[DFT-PBEsol] WTiSi2 (Imm2), +0.5% [001] uniaxial strain: density of states within about 0.2 eV of the Fermi energy = 0.368 states/eV per atom, mean Fermi velocity ⟨v_F⟩ = 5.124 10⁵ m/s, energy difference ΔE with respect to the unstrained lattice = 0.163 meV/atom, σ_uniaxial (tensile > 0) = 0.865 GPa